HgMnWBr7 in C2, monoclinic | r2SCAN+U+rVV10 | net moment: 0.5 μB/atom
Cr3S8 in R-3 | DFT-r2SCAN | net moment: 0.7 μB/atom
GdZr2B6 in P6/mmm | DFT-r2SCAN | net moment: 0.8 μB/atom
LuCo2 in P63/mmc, hexagonal | DFT-r2SCAN | net moment: 0.9 μB/atom